Simulation summary

LDA predicts that BaSnO$_{2}$ (space group P4mm) (remark: doubtful) has a hole effective mass (harmonic mean over directions) of 0.778 m_0.
PBEsol predicts that MgLaLuO$_{4}$ (space group I4mm) (remark: doubtful) has a hole effective mass (harmonic mean over directions) of 2.126 m_0.
PBEsol predicts that Cs$_{2}$LiInCl$_{6}$ (space group R$\bar{3}$m) has a hole effective mass (harmonic mean over directions) of 1.560 m_0.
GLLB-SC gives fluorite-type barium chloride (+0.5% uniaxial strain along [001]) (remark: doubtful) a hole effective mass (harmonic mean over directions) of 1.327 m_0.
r2SCAN gives ordered AlP$_{0.5}$As$_{0.25}$Sb$_{0.25}$ (space group Pmm2) a hole effective mass (harmonic mean over directions) of 0.365 m_0.
PBE gives MgGeSn$_{2}$N$_{4}$ (space group C2) a hole effective mass (harmonic mean over directions) of 0.836 m_0.
PBE+D3 gives ordered AlAs$_{0.5}$Sb$_{0.5}$ (space group R3m) (+0.8% biaxial strain in the (0001) plane) a hole effective mass (harmonic mean over directions) of 0.183 m_0 and an average in-plane normal stress (+ tensile, − compressive) of 1.002 GPa.
PBE predicts that calcium carbonate (space group Pnma) (-1% biaxial strain in the (010) plane) (remark: doubtful) has a hole effective mass (harmonic mean over directions) of 2.837 m_0.
LDA gives ordered Sn$_{0.2}$Si$_{0.8}$C (space group R3m) (-1% biaxial strain in the (10-10) plane) (remark: doubtful: the gap is so narrow that the bands may be inverted) a hole effective mass (harmonic mean over directions) of 0.604 m_0.
rVV10 predicts that ordered Sn$_{0.625}$Ge$_{0.375}$O (space group Imm2) (+2.25% biaxial strain in the (001) plane, other dimensions held) (remark: doubtful) has a hole effective mass (harmonic mean over directions) of 1.484 m_0.
optB88-vdW gives Al$_{2}$NP (space group P$\bar{6}$m2) a hole effective mass (harmonic mean over directions) of 1.329 m_0.
PBEsol predicts that ordered Al$_{0.5}$In$_{1.5}$O$_{3}$ (space group R3) (remark: doubtful) has a hole effective mass (harmonic mean over directions) of 2.489 m_0.
PBE gives scheelite hafnium germanate (remark: doubtful) a hole effective mass (harmonic mean over directions) of 1.376 m_0.
PBEsol predicts that TiSn$_{3}$O$_{8}$ (space group Immm) has a hole effective mass (harmonic mean over directions) of 1.547 m_0.
r2SCAN gives rock-salt KBr (space group Fm-3m) (at 3 GPa) a hole effective mass (harmonic mean over directions) of 1.167 m_0 and a temperature of fusion (T$_{fus}$) of 1272 K. Experimentally, KBr (cubic, Fm-3m) at ambient pressure has a melting point of 730 °C (single crystal).
revPBE gives Li$_{2}$BiNbO$_{6}$ (space group R3) (remark: doubtful) a hole effective mass (harmonic mean over directions) of 2.930 m_0.
PBE gives HfGe$_{3}$O$_{8}$ (space group Pmmm) a hole effective mass (harmonic mean over directions) of 1.702 m_0.
PBE predicts that Sc$_{5}$In$_{2}$N$_{7}$ (space group C2/m) (C2/m order with 38% unlike pairs) has a hole effective mass (harmonic mean over directions) of 0.872 m_0, a modulus of rigidity (Hill average) of 121.0 GPa and an isotropic Young's modulus in the Voigt–Reuss–Hill (VRH) scheme of 298.4 GPa.
PBEsol gives Zr$_{3}$GeO$_{8}$ (space group Cm) (remark: doubtful) a hole effective mass (harmonic mean over directions) of 8.403 m_0.
GLLB-SC predicts that Li$_{9}$P$_{2}$N (space group R$\bar{3}$m) (+1.5% biaxial strain in the (10-10) plane) has a hole effective mass (harmonic mean over directions) of 1.079 m_0.
PBE+D3(BJ) gives Lu2PCl2Br (space group P2/m) (remark: doubtful) a hole effective mass (harmonic mean over directions) of 2.300 m_0.
rSCAN gives KH$_{2}$PO$_{3}$S (space group Cm) a hole effective mass (harmonic mean over directions) of 6.848 m_0.
PBEsol predicts that B$_{3}$P$_{2}$As (space group Cm) has a hole effective mass (harmonic mean over directions) of 0.338 m_0.
BLYP gives SnSiGe2O8 (space group P-1) (+1% biaxial strain in the (001) plane) a hole effective mass (harmonic mean over directions) of 1.520 m_0, a strain energy of 1.802 meV atom⁻¹ and an average in-plane normal stress (+ tensile, − compressive) of 3.089 GPa.
PBEsol gives Sc2Ge2Te5 (space group P-3m1) a hole effective mass (harmonic mean over directions) of 0.778 m_0.
mBJ predicts that ScGa3O6 (space group Cm) (+3% biaxial strain in the (001) plane) (remark: doubtful) has a hole effective mass (harmonic mean over directions) of 1.562 m_0.
r2SCAN predicts that beta-Ge3N4 (space group P63/m) (+1.2% biaxial strain in the (0001) plane) (remark: doubtful) has a hole effective mass (harmonic mean over directions) of 3.415 m_0.
PBEsol gives YGa3InN5 (space group Imm2) (remark: doubtful) a hole effective mass (harmonic mean over directions) of 0.536 m_0.
AM05 gives CaCdZnSe$_{3}$ (space group P3m1) a hole effective mass (harmonic mean over directions) of 0.496 m_0.
PBEsol gives BiSc$_{2}$F$_{9}$ (space group Cmmm) (remark: doubtful) a hole effective mass (harmonic mean over directions) of 0.603 m_0.
PBE+D3(BJ) predicts that MoSSe (space group P6$_{3}$mc) has a hole effective mass (harmonic mean over directions) of 0.795 m_0.
PBEsol predicts that ordered AlAs$_{0.125}$P$_{0.375}$Sb$_{0.5}$ (space group R3m) (+2% uniaxial strain along [11-20]) (remark: doubtful: the gap is so narrow that the bands may be inverted) has a hole effective mass (harmonic mean over directions) of 0.208 m_0.